Computed values

* MgPtBi (No. 216): r2SCAN CIELAB lightness 64, a* value 3, CIELAB b* -10, C* value in CIELAB color space 10
* Y$_{2}$ScCuAl$_{3}$Ge$_{2}$ (No. 38): r2SCAN Y 4d projected DOS at the Fermi level (states/eV per Y atom) 0.59, Sc 3d projected DOS at the Fermi level (states/eV per Sc atom) 0.72, Cu 3d projected DOS at the Fermi level (states/eV per Cu atom) 0.14, Al 3p projected DOS at the Fermi level (states/eV per Al atom) 0.21, Ge 4s projected DOS at the Fermi level (states/eV per Ge atom) 0.020, Ge 4p projected DOS at the Fermi level (states/eV per Ge atom) 0.24
* FeCo$_{6}$Ge (No. 187): r2SCAN density of states at the Fermi energy 1.02 per eV per atom
* Hf$_{2}$W$_{4}$Al$_{3}$C$_{3}$ (No. 15): r2SCAN V/N 14 Å3/atom
* ZrRh5P (P4/mmm): r2SCAN CIELAB lightness 77, a* value 0.00, CIELAB b* -4, C* value in CIELAB color space 4
* In$_{3}$(PO$_{4}$)$_{2}$ (No. 220): r2SCAN B/G ratio 3.15, longitudinal elastic wave velocity (v$_{l}$) 4.56 km/s, transverse sound velocity 2.15 km/s, mean sound speed 2.42 km/s, Debye characteristic temperature 304 K, minimum lattice thermal conductivity κ$_{min}$ 0.87 W m⁻¹ K⁻¹
* Y4SeS2 (R-3m): r2SCAN bulk modulus B$_{0}$ 77 GPa
* Fe$_{3}$Ni (No. 225): r2SCAN λ$_{dip}$ (reflectance) 420 nm, reflectance at the dip 50 %